Relaxed structures from a DFT study of interstitial O near the interface of amorphous Al2O3 on amorphous InGaZn4O7

They can include metastable forms and reference structures, such as a clean host or a free molecule. Learned potentials proposed many of the starting structures, and made any amorphous part.

A periodic cell (Al52Ga11In11O155Zn44), relaxed in r2SCAN:
273
Lattice="11 0 0 0 11 0 0 0 25.5228" pbc="T T T"
Al 3.655 1.355 0.016
Zn 3.583 4.356 0.046
Zn 0.592 1.341 0.174
O 5.526 3.846 0.173
O 8.609 7.762 0.193
Al 10.707 4.579 0.332
Zn 2.339 6.897 0.285
Zn 5.114 8.631 0.381
Ga 6.685 0.494 0.508
Zn 10.566 7.886 0.459
O 7.054 9.728 0.587
In 7.599 5.822 0.681
O 3.226 8.81 0.783
Zn 8.655 2.299 1.412
O 3.015 5.578 1.438
O 6.022 7.206 1.438
O 3.973 1.878 1.677
O 10.458 1.545 1.819
O 6.915 1.338 2.125
O 7.787 3.956 2.052
O 10.873 4.459 2.118
O 0.86 7.589 2.126
In 7.769 8.442 2.132
In 5.74 3.167 2.269
Zn 4.488 6.494 2.382
Zn 1.364 5.695 2.559
O 8.653 6.561 2.561
Zn 2.374 8.856 2.601
Zn 10.68 10.882 2.765
Ga 3.067 0.935 2.996
O 9.555 9.332 3.014
O 1.67 10.662 2.997
Zn 0.347 2.776 3.167
O 4.896 4.847 3.314
In 8.962 4.787 3.635
Zn 10.52 7.665 3.572
O 3.792 7.872 3.619
O 6.974 9.56 3.679
Zn 6.345 0.585 3.846
O 2.181 2.403 3.775
O 4.412 10.952 3.765
O 5.526 2.463 4.367
O 1.957 5.439 4.438
Zn 5.27 8.916 4.413
In 3.438 3.82 4.622
O 10.243 3.385 4.697
Ga 8.661 9.975 4.66
O 10.292 0.15 4.814
Zn 5.769 5.705 4.842
O 0.978 8.413 4.882
O 9.951 6.313 5.007
Zn 1.109 10.383 5.024
Zn 2.634 7.251 5.089
O 7.577 4.947 5.273
O 7.663 0.379 5.415
O 6.4 7.357 5.536
Zn 4.303 0.543 5.626
In 0.388 4.832 5.76
Ga 8.175 6.81 5.894
O 8.96 8.632 5.906
O 2.438 0.261 6.107
Zn 9.457 1.434 6.052
O 4.643 4.608 6.067
In 6.475 3.176 6.181
O 4.969 9.703 6.166
In 10.847 8.064 6.638
O 1.778 3.532 6.711
O 3.267 7.634 6.857
Zn 6.568 10.733 6.917
O 5.374 1.42 6.994
Zn 1.508 1.585 7.066
O 8.26 2.437 7.179
Zn 5.388 8.085 7.22
Zn 2.945 9.583 7.22
O 0.543 6.208 7.41
O 10.754 1.331 7.744
O 8.635 6.725 7.717
O 0.962 9.41 7.7
Zn 4.611 5.037 7.947
O 6.195 3.945 8.197
Zn 2.278 6.87 8.301
O 6.7 9.464 8.362
O 5.51 6.664 8.502
Zn 4.23 1.247 8.563
Ga 1.922 3.786 8.566
Zn 9.792 2.754 8.657
Zn 7.116 2.318 8.799
Zn 7.234 5.544 8.799
Zn 10.132 5.646 8.804
O 3.895 10.323 8.763
Zn 0.189 10.712 8.889
O 2.515 2.078 8.999
O 3.03 5.148 9.093
In 8.36 8.412 9.081
O 8.716 4.35 9.348
O 0.321 4.04 9.405
O 9.457 10.109 9.463
O 5.773 1.353 9.836
O 2.191 7.788 9.989
Zn 5.77 10.227 10.011
O 10.217 7.077 10.112
O 8.667 1.929 10.217
O 7.443 7.004 10.336
Zn 5.49 7.212 10.345
In 2.966 9.646 10.473
O 1.209 10.892 10.669
Ga 8.755 0.153 10.8
Ga 0.784 7.347 11.037
Ga 8.359 3.627 11.081
Zn 3.352 5.168 11.108
In 2.198 1.76 11.205
O 4.791 8.809 11.151
Ga 5.38 2.385 11.297
O 6.552 3.823 11.319
O 7.263 10.245 11.27
O 3.75 3.269 11.417
Zn 0.21 4.462 11.383
O 3.778 0.328 11.495
Zn 8.856 6.881 11.637
O 9.385 4.97 11.921
O 1.557 5.808 11.947
O 4.824 6.127 11.915
O 0.464 2.672 12.027
O 0.224 8.463 12.296
O 9.73 0.204 12.363
Zn 0.455 10.314 12.435
Zn 6.176 5.093 12.766
Zn 4.707 7.856 12.93
O 5.604 1.522 13.033
Ga 10.062 1.891 13.038
O 8.408 2.716 13.031
Zn 7.386 9.568 13.014
Al 4.075 0.557 13.197
O 8.529 7.967 13.206
O 2.805 1.724 13.477
O 2.92 7.687 13.684
Al 1.98 6.177 13.759
Zn 4.114 3.228 13.91
Zn 9.021 4.736 13.857
Zn 10.32 8.14 13.987
O 7.439 5.747 14.133
Ga 6.978 2.215 14.157
Zn 1.371 2.928 14.155
O 2.669 4.575 14.174
O 6.103 8.326 14.209
O 4.135 10.144 14.215
O 5.985 3.797 14.348
O 1.143 9.951 14.394
O 0.033 1.473 14.467
O 10.59 4.022 14.453
O 0.481 6.717 14.522
O 7.091 10.636 14.649
Al 2.692 9.119 14.715
Al 7.622 7.445 14.819
Al 5.575 9.792 15.332
Al 0.339 0.136 15.474
Al 6.323 5.086 15.722
O 9.106 8.05 15.714
O 7.783 1.844 15.792
O 4.03 2.824 15.853
Al 8.073 0.128 16.023
O 9.742 10.537 16.016
Al 3.068 4.364 16.108
O 4.621 5.48 16.07
Al 10.76 3.939 16.172
O 1.46 3.36 16.257
O 2.19 6.03 16.317
Al 0.578 6.672 16.276
O 7.08 6.626 16.367
O 3.118 8.852 16.351
O 5.261 0.206 16.583
O 7.599 4.276 16.759
O 10.265 5.587 16.789
O 6.182 8.947 16.767
O 1.089 0.562 16.914
O 0.474 8.286 17.049
Al 9.861 9.025 16.955
Al 4.745 1.825 17.068
O 9.878 2.916 17.216
Al 8.001 2.65 17.443
Al 1.665 2.054 17.493
Al 8.585 5.542 17.547
Al 3.636 6.239 17.516
Al 2.107 8.768 17.749
O 7.704 10.928 17.756
Al 6.468 7.544 17.87
O 3.273 4.527 18.003
Al 6.022 10.277 18.008
O 3.288 1.602 18.059
O 6.131 2.51 18.055
O 5.115 6.557 18.486
O 2.613 7.296 18.576
O 7.818 6.673 18.703
O 9.549 9.413 18.666
O 1.087 2.933 18.92
O 2.267 10.082 18.876
O 8.779 1.89 19.012
Al 10.192 3.079 19.073
O 9.129 4.562 19.066
Al 8.933 0.124 19.207
O 6.02 8.87 19.155
Al 3.355 0.398 19.316
O 5.125 0.207 19.357
Al 2.555 4.11 19.542
Al 5.755 3.095 19.674
O 1.203 5.328 19.999
O 6.49 4.665 20.078
Al 5.259 5.92 20.119
Al 10.064 8.453 20.056
O 3.981 3.058 20.192
Al 8.221 5.61 20.184
O 0.792 8.411 20.155
O 10.706 0.274 20.265
Al 2.097 6.997 20.287
Al 1.208 10.155 20.43
O 9.502 6.902 20.515
O 3.624 5.576 20.645
Al 5.078 8.633 20.615
O 7.806 10.809 20.566
O 2.467 0.429 20.842
Al 6.161 0.336 20.877
O 10.522 3.082 20.925
O 3.352 8.339 20.997
O 6.014 2.074 21.124
O 5.896 7.152 21.235
Al 0.552 4.453 21.374
Al 10.774 1.474 21.645
O 9.532 9.153 21.622
O 5.333 9.99 21.681
Al 4.411 2.594 21.879
O 2.138 3.83 22.017
O 8.34 5.568 22.048
O 1.853 6.644 22.123
Al 9.067 7.306 22.2
Al 8.469 10.491 22.218
O 0.976 10.062 22.392
O 9.278 1.145 22.523
Al 3.295 5.334 22.496
Al 2.379 0.322 22.612
O 4.024 1.136 22.797
O 4.739 4.072 22.839
Al 2.993 8.067 22.751
O 1.096 1.63 22.926
O 10.777 4.862 22.943
O 6.881 0.322 23.002
O 7.67 7.923 23.043
Al 6.004 7.212 23.115
O 4.229 6.826 23.184
Al 8.962 4.598 23.342
O 10.456 7.509 23.312
O 7.573 3.381 23.413
Al 10.661 9.311 23.409
Al 5.109 10.555 23.401
Al 7.94 1.663 23.55
O 3.29 9.843 23.507
Al 0.83 6.363 23.644
Al 1.654 3.275 23.733
O 9.011 9.953 23.891
Al 6.064 4.213 24.025
O 2.304 5.098 24.093
O 5.788 8.868 24.11
O 1.95 7.871 24.22
O 6.545 5.877 24.256
Al 7.752 8.891 24.566
O 3.024 2.729 24.731
Al 2.15 9.562 25.023
O 5.085 0.403 25.098
O 0.404 3.163 25.075
O 9.097 4.746 25.125
O 0.329 9.541 25.129
O 8.058 1.469 25.277
O 0.387 6.142 25.431
O 2.212 0.319 25.507

A periodic cell (Al104Ga22In22O311Zn88), relaxed in HSE06:
547
Lattice="11 11 0 -11 11 0 0 0 25.5228" pbc="T T T"
Zn 3.569 4.388 0.036
Al -7.376 12.35 0.021
Al 3.619 12.345 0.032
Zn 3.568 15.387 0.036
Zn 0.561 1.341 0.189
O -2.434 7.765 0.171
Zn 0.558 12.34 0.196
O -5.481 14.886 0.161
O 5.515 14.882 0.165
O -2.436 18.765 0.166
Al -0.309 4.588 0.325
Al -0.307 15.588 0.322
Zn 2.246 6.973 0.354
Zn -0.48 7.906 0.428
Zn -5.91 8.638 0.363
Zn 5.089 8.639 0.364
Zn 2.247 17.977 0.355
Zn -0.478 18.909 0.417
Ga -4.352 11.499 0.496
Ga 6.646 11.501 0.487
O -3.993 9.731 0.57
O 7.005 9.733 0.565
In -3.425 5.829 0.664
In -3.422 16.831 0.659
O -7.799 8.843 0.764
O 3.199 8.838 0.766
O 2.999 5.612 1.421
O -4.991 7.208 1.412
O 6.013 7.208 1.412
Zn -2.375 13.297 1.413
Zn 8.624 13.295 1.409
O 3 16.614 1.419
O -7.04 12.874 1.677
O 3.955 12.864 1.689
O -0.562 1.557 1.828
O -0.565 12.553 1.833
O -3.232 3.969 2.058
O -0.132 4.482 2.108
O 0.864 7.606 2.091
In -3.252 8.454 2.113
In 7.748 8.457 2.105
O -4.126 12.364 2.101
O 6.872 12.363 2.092
O -3.226 14.981 2.058
O -0.128 15.483 2.103
O 0.866 18.609 2.083
In -5.276 14.199 2.257
In 5.714 14.191 2.266
Zn 4.464 6.531 2.37
Zn 4.467 17.52 2.373
O -2.367 6.576 2.535
O -2.345 17.592 2.542
Zn 1.36 5.707 2.559
Zn -8.635 8.91 2.607
Zn 2.361 8.91 2.608
Zn 1.362 16.709 2.558
Zn -0.28 10.899 2.824
Zn 10.735 10.901 2.809
O -1.466 20.37 2.948
O -1.468 9.354 2.972
O -9.312 10.696 3.016
O 1.68 10.692 3.026
Ga -7.944 11.969 3.03
Ga 3.053 11.961 3.047
Zn 0.34 13.806 3.149
Zn 0.34 2.801 3.152
O 4.889 4.887 3.303
O 4.881 15.874 3.31
Zn -0.502 18.709 3.532
In -2.061 4.822 3.625
Zn -0.491 7.708 3.556
O -7.205 7.914 3.609
O 3.791 7.916 3.614
O -4.043 9.571 3.65
O 6.954 9.572 3.64
In -2.062 15.836 3.633
O 2.188 2.462 3.782
O -6.586 11.024 3.811
O 4.421 10.999 3.802
Zn -4.675 11.634 3.845
Zn 6.331 11.626 3.825
O 2.185 13.462 3.785
O 1.96 5.47 4.435
Zn -5.735 8.959 4.437
Zn 5.254 8.978 4.435
O -5.467 13.543 4.363
O 5.524 13.515 4.374
O 1.954 16.479 4.432
In 3.45 3.874 4.611
Ga -2.362 9.995 4.622
Ga 8.643 10.008 4.592
In 3.431 14.88 4.637
O -0.78 3.409 4.684
O -0.784 14.422 4.675
Zn -5.239 5.736 4.838
O -0.74 11.161 4.798
O 10.273 11.165 4.79
Zn -5.245 16.746 4.837
O 0.929 19.39 4.849
O 0.922 8.377 4.868
O -1.051 6.309 5.008
O -1.042 17.323 5.018
Zn 2.606 7.319 5.074
Zn 2.613 18.321 5.074
O -3.424 5 5.266
Zn -10.001 10.328 5.265
Zn 1.003 10.336 5.268
O -3.424 16.036 5.275
O -3.349 11.405 5.378
O 7.663 11.415 5.355
O -4.627 7.377 5.571
O 6.35 7.393 5.572
In 0.386 4.86 5.726
Zn -6.73 11.539 5.682
Zn 4.324 11.577 5.665
In 0.386 15.852 5.732
O -2.066 8.631 5.834
O -2.067 19.639 5.786
Ga -2.853 6.84 5.91
Zn 9.424 12.544 5.938
Zn -1.586 12.55 5.947
Ga -2.872 17.876 5.907
O 4.635 4.654 6.076
O 2.473 11.317 6.126
O 4.652 15.645 6.078
O -6.014 9.752 6.186
O 5.018 9.768 6.207
O -8.575 11.281 6.184
In -4.558 14.238 6.176
In 6.46 14.234 6.174
In -0.234 8.002 6.641
In -0.244 18.953 6.588
O 1.783 3.619 6.693
O 1.84 14.644 6.665
O 3.251 7.727 6.845
O 3.255 18.716 6.844
Zn -4.422 10.785 6.906
Zn 6.616 10.801 6.906
Zn 1.516 1.689 7.03
O -5.627 12.47 7.025
O 5.406 12.472 7.041
Zn 1.549 12.714 6.963
O -2.816 13.491 7.134
O 8.199 13.46 7.141
Zn -5.637 8.131 7.242
Zn 5.356 8.148 7.235
O 0.813 9.61 7.342
Zn 2.891 9.653 7.334
O 0.554 6.206 7.427
Zn -8.13 9.614 7.381
O 0.556 17.181 7.419
O 0.777 20.511 7.423
O -0.261 12.591 7.536
O -0.292 1.472 7.609
O -2.285 6.836 7.728
O -2.273 17.922 7.73
Zn 4.677 5.134 7.963
Zn 4.674 16.101 7.97
Zn 2.345 6.804 8.242
O 6.253 15.034 8.186
O -4.754 15.063 8.187
Zn 2.339 17.799 8.239
O -4.386 9.519 8.372
O 6.75 9.627 8.43
Ga 1.968 3.846 8.544
O 5.593 6.766 8.546
Zn -1.298 13.908 8.54
Ga 1.959 14.849 8.531
Zn -1.315 2.838 8.556
O -5.419 6.725 8.552
Zn 0.023 10.899 8.556
Zn -6.757 12.208 8.587
Zn 4.234 12.21 8.571
Zn 0.07 21.823 8.642
Zn -3.703 5.632 8.825
Zn -0.797 5.668 8.849
Zn -3.996 13.398 8.79
Zn 6.981 13.361 8.799
Zn -3.696 16.655 8.825
O -7.174 10.33 8.939
O 3.851 10.323 8.906
O -8.441 13.136 8.911
O 2.546 13.129 8.88
Zn -0.748 16.755 8.959
O 3.121 5.126 9.13
In 8.331 8.525 9.142
In -2.706 8.571 9.075
O 3.111 16.126 9.123
O -1.753 10.449 9.219
O 0.389 4.04 9.426
O -2.227 4.456 9.364
O 0.393 15.04 9.433
O -2.213 15.518 9.35
O 9.516 10.134 9.685
O -0.63 8.27 9.772
O 2.403 7.714 9.884
O -5.279 12.403 9.928
O 5.675 12.402 9.941
O 2.343 18.734 9.866
Zn -5.336 10.205 10.06
Zn 5.7 10.25 10.085
O 8.548 13.04 10.084
O -2.438 13.12 10.089
O 1.13 10.933 10.2
O -9.826 10.961 10.266
O -0.554 18.151 10.281
O -0.419 6.964 10.372
O -3.439 7.105 10.388
Zn -5.457 7.261 10.404
Zn 5.532 7.295 10.407
O -3.465 18.117 10.427
In 2.838 9.634 10.637
Ga -2.472 11.379 10.644
In -8.159 9.601 10.692
Ga 8.574 11.369 10.821
In 2.112 12.673 10.942
In -8.839 12.674 10.989
Ga -2.588 3.671 11.125
Ga -2.569 14.721 11.114
Ga 1.085 18.26 11.083
Zn 3.538 5.053 11.234
Ga 1.295 7.209 11.203
O -6.248 8.823 11.241
O 4.747 8.858 11.237
Zn -0.256 9.794 11.212
Zn 3.46 16.103 11.231
O -3.786 10.308 11.255
Zn 0.399 4.369 11.391
O 7.186 10.374 11.355
Ga -5.559 13.448 11.406
Ga 5.372 13.468 11.398
O -4.382 14.89 11.406
O 6.593 14.874 11.379
Zn 0.389 15.398 11.407
Zn -0.217 20.967 11.406
O -7.265 14.147 11.503
O 3.67 14.173 11.472
Zn -2.019 17.977 11.743
O -1.4 4.941 11.848
Zn -2.166 6.926 11.821
O -7.502 11.3 11.822
O 3.445 11.313 11.797
O -1.408 15.962 11.869
O -6.058 6.132 11.952
O 4.957 6.151 11.956
O -1.241 11.265 12.002
O 1.762 5.682 12.101
O 1.225 8.802 12.059
O 0.659 13.606 12.094
O 1.694 16.763 12.066
O 1.202 19.814 12.054
O 0.74 2.64 12.162
O 9.794 11.432 12.173
O -1.6 8.598 12.645
O -1.588 19.671 12.662
Zn -4.573 5.262 12.811
Zn -4.524 16.311 12.809
O -2.542 2.632 12.905
O -2.478 13.596 12.901
Zn -6.264 7.847 12.983
Zn 4.728 7.871 12.976
Zn -3.221 9.631 12.976
Zn 7.743 9.591 13.03
Ga -0.824 12.767 12.952
Ga -0.808 1.971 13.138
O -5.334 12.607 13.136
O 5.578 12.634 13.148
Al -6.863 11.525 13.419
Al 4.047 11.542 13.41
O -3.014 6.205 13.629
O -2.997 17.251 13.639
Zn 0.019 8.585 13.681
Zn 0.032 19.605 13.708
Zn -1.315 5.279 13.808
Zn -1.327 16.3 13.823
O 3.006 7.528 13.888
O 3.02 18.534 13.896
Al 2.036 6.048 14.09
O -4.638 8.33 14.092
O 6.332 8.348 14.1
Ga -3.842 13.411 14.117
Ga 7.099 13.397 14.12
Zn 1.464 13.751 14.146
Zn -6.662 14.237 14.108
Zn 4.272 14.222 14.099
Al 2.009 17.075 14.051
Zn 1.585 2.679 14.16
O 0.244 6.664 14.233
O 3.079 12.671 14.234
O 2.74 15.444 14.244
O 2.75 4.407 14.266
O -6.752 9.982 14.341
O 4.204 10.004 14.339
O -7.79 12.654 14.286
O 0.248 17.722 14.268
O 0.206 1.248 14.432
O -0.445 3.729 14.399
O 0.092 12.248 14.388
O -0.302 14.884 14.447
O -4.791 15.05 14.353
O 6.175 15.043 14.357
O -3.758 10.641 14.595
O 7.206 10.656 14.611
O 1.227 9.644 14.827
O 1.262 20.65 14.85
Al 2.841 8.927 14.944
Al -3.429 7.318 14.976
Al -8.13 8.925 14.955
Al -3.45 18.337 14.989
Al -5.183 9.756 15.24
Al 5.776 9.783 15.252
Al 0.352 11.02 15.539
Al -10.621 11.007 15.577
O -1.946 7.817 15.839
O -3.193 12.886 15.786
O 7.799 12.887 15.775
O -2 18.862 15.867
O 4.337 5.675 16.022
O 1.82 5.995 16.006
O -1.286 10.416 15.967
O 9.721 10.436 15.967
Al -2.871 11.178 15.994
Al 8.127 11.179 15.988
O 4.358 16.677 16.028
O 1.846 17.011 16.019
Al -0.228 3.771 16.119
Al 0.184 6.709 16.057
Al -5.097 15.78 16.067
Al 5.902 15.768 16.062
Al 0.227 17.733 16.081
Al 2.977 4.411 16.172
O -4.181 6.37 16.229
O -6.397 14.237 16.18
O 4.576 14.22 16.162
Al -0.185 14.852 16.161
Al 2.979 15.425 16.16
O -4.227 17.393 16.225
O 1.501 3.247 16.277
O 1.523 14.261 16.293
O -0.898 5.415 16.584
O -7.81 8.418 16.599
O 3.167 8.415 16.585
O -5.646 11.162 16.552
O 5.324 11.168 16.56
O -4.626 8.892 16.691
O 6.335 8.905 16.695
O -0.866 16.48 16.659
O -3.605 4.154 16.984
Al -1.266 8.959 16.969
O 0.907 11.562 17.031
O -3.585 15.181 16.979
Al -1.272 19.977 16.977
O 0.332 8.185 17.067
O -10.088 11.541 17.082
Al -6.14 12.774 17.126
Al 4.838 12.778 17.133
O 0.337 19.22 17.071
O -1.148 2.878 17.251
O -1.14 13.938 17.251
Al 3.501 6.479 17.414
Al 3.502 17.484 17.411
Al -2.452 5.364 17.541
Al 1.626 13.001 17.544
Al 7.965 13.536 17.527
Al -3.017 13.561 17.519
Al 1.626 1.997 17.552
Al -2.423 16.367 17.579
O -3.257 10.986 17.733
O 7.734 11.001 17.729
Al -4.583 7.45 17.791
Al 6.411 7.454 17.787
Al 1.918 8.648 17.831
Al 1.931 19.659 17.837
O -7.702 12.529 17.948
O 3.081 15.722 17.949
O 3.068 4.719 17.95
Al -4.911 10.236 17.972
Al 6.078 10.239 17.975
O 3.286 12.524 17.96
O -4.812 13.347 18.21
O 6.169 13.338 18.214
O -5.983 6.563 18.441
O 5.013 6.562 18.441
O -3.221 6.596 18.564
O 2.415 7.195 18.627
O -3.23 17.595 18.57
O 2.411 18.195 18.627
O -1.505 9.425 18.669
O -1.513 20.437 18.677
O -8.774 10.036 18.849
O 2.2 10.037 18.834
O 1.096 2.939 18.941
O 1.097 13.936 18.941
Al -0.804 3.074 19.105
O -1.833 4.576 19.097
O -5.017 8.817 19.072
O 5.989 8.816 19.077
O -2.187 12.888 19.061
O 8.789 12.896 19.087
Al -0.796 14.078 19.111
O -1.84 15.573 19.133
Al -2.054 11.131 19.232
Al 8.94 11.138 19.241
O -5.901 11.134 19.317
O 5.087 11.123 19.324
Al -7.662 11.338 19.258
Al 3.327 11.325 19.256
Al 2.511 4.183 19.507
Al 2.515 15.184 19.5
Al -5.255 14.1 19.722
Al 5.742 14.099 19.726
O -4.549 4.693 20.055
O 1.133 5.295 20.074
Al -2.821 5.626 20.15
Al -5.811 5.932 20.079
Al 5.186 5.933 20.079
Al -0.993 8.502 20.067
O -7.05 14.103 20.112
O 3.949 14.106 20.114
O -4.554 15.695 20.062
O 1.137 16.292 20.074
Al -0.993 19.511 20.07
O 0.732 8.406 20.155
Al -2.834 16.635 20.165
O 0.732 19.414 20.154
Al 2.027 6.957 20.335
O -0.324 11.248 20.265
O 10.678 11.255 20.265
Al 2.028 17.958 20.335
Al -9.816 10.148 20.427
Al 1.177 10.141 20.427
O -1.671 6.997 20.464
O -1.68 18.008 20.467
O 3.568 5.573 20.638
Al -5.951 8.639 20.566
Al 5.051 8.639 20.568
O -3.234 10.811 20.554
O 7.759 10.807 20.559
O 3.572 16.575 20.64
O -8.546 11.421 20.792
O 2.45 11.405 20.792
O -0.476 3.031 20.944
Al -4.886 11.342 20.854
Al 6.107 11.341 20.857
O -0.47 14.025 20.948
O -7.678 8.328 20.974
O 3.322 8.329 20.972
O -5.085 13.065 21.144
O 5.91 13.064 21.146
O -5.14 7.155 21.189
O 5.86 7.153 21.189
Al 0.562 4.363 21.423
Al 0.568 15.359 21.424
O -1.481 9.185 21.644
O -1.474 20.194 21.649
Al -0.253 1.43 21.667
O -5.694 9.986 21.651
O 5.304 9.983 21.657
Al -0.251 12.423 21.668
Al -6.725 13.626 21.849
Al 4.268 13.627 21.85
O 2.181 3.768 22.036
O -2.628 5.548 22.02
O 2.185 14.763 22.04
O -2.631 16.556 22.03
O 1.839 6.639 22.136
O 1.84 17.639 22.136
Al -1.972 7.296 22.188
Al -2.587 10.489 22.224
Al 8.41 10.49 22.228
Al -1.972 18.302 22.192
O -10.048 10.08 22.36
O 0.946 10.075 22.362
Al 3.283 5.332 22.505
O -1.76 12.128 22.525
O 9.238 12.13 22.523
Al 3.284 16.331 22.506
Al -8.647 11.323 22.581
Al 2.351 11.317 22.582
Al -8.014 8.064 22.742
Al 2.984 8.063 22.741
O -7.033 12.146 22.77
O 3.963 12.144 22.767
O -6.283 15.078 22.817
O 4.716 15.076 22.82
O 1.071 1.622 22.924
O 1.073 12.617 22.925
O -0.217 4.817 22.961
O -3.364 7.928 23.011
O 7.633 7.939 23.007
O -4.156 11.322 22.988
O 6.841 11.322 22.993
O -0.217 15.819 22.958
Al -5.02 7.212 23.082
Al 5.979 7.215 23.082
O -6.782 6.821 23.159
O 4.216 6.821 23.157
Al -2.048 4.589 23.341
O -0.561 7.491 23.266
Al -2.045 15.589 23.34
O -0.559 18.495 23.268
Al -0.383 9.305 23.369
Al -5.925 10.563 23.377
Al 5.07 10.563 23.379
O -3.441 14.381 23.398
O 7.556 14.381 23.4
Al -0.381 20.311 23.365
O -7.735 9.844 23.474
O 3.26 9.843 23.477
Al -3.097 12.66 23.544
Al 7.902 12.662 23.542
Al 0.822 6.357 23.648
Al 0.824 17.358 23.647
Al 1.645 3.268 23.762
Al 1.648 14.263 23.765
O -2.034 9.945 23.889
O 8.967 9.948 23.892
Al -4.955 15.218 24.001
Al 6.043 15.215 24.005
O 2.279 5.091 24.082
O -5.241 8.868 24.082
O 5.755 8.867 24.083
O 2.279 16.088 24.082
O -4.46 5.875 24.214
O 1.942 7.867 24.209
O -4.459 16.879 24.212
O 1.943 18.869 24.209
Al 7.701 8.893 24.548
Al -3.297 8.889 24.55
O -7.983 13.738 24.748
O 3.014 13.733 24.756
Al -8.877 9.572 24.99
Al 2.119 9.569 24.993
O 0.395 3.165 25.09
O -1.924 4.746 25.12
O 0.3 9.532 25.076
O -5.947 11.412 25.074
O 5.047 11.41 25.075
O 0.392 14.162 25.088
O -1.922 15.747 25.119
O 0.303 20.538 25.072
O -2.982 12.475 25.267
O 8.02 12.474 25.264
O 0.35 6.155 25.416
O 0.35 17.156 25.412
O -8.821 11.324 25.478
O 2.175 11.319 25.485
